Formula  Symmetry  System  Theory  Remark  Electron affinity χ [eV]
Ca2LuSbO6 (11-20)  R-3  film thickness 5.7 Å  HSE06 hybrid DFT  -  2.54
CsLiSeO4  F-43m  (110) surface, 14.4 Å film  HSE06 hybrid DFT  -  2.05
CuIrS2  R-3m  (11-20) surface, 7.1 Å film  HSE12s  -  4.64
ScBi4SbTe9  Cm  free-standing 2D crystal, 2-layer  MS-B86bl  doubtful  4.54